First-principles data

| Crystal | Symmetry | Theory | Clamped-ion dielectric permittivity ε(∞) | RI | Birefringence Δn | Below-gap reflectance | Electronic polarizability α$_e$ [Å³ per formula unit] |
|---|---|---|---|---|---|---|---|
| FeV(PO4)2F2 | P-1 | HSE06 | 4.10 | 2.03 | 0.379 | 0.115 | 19.7 |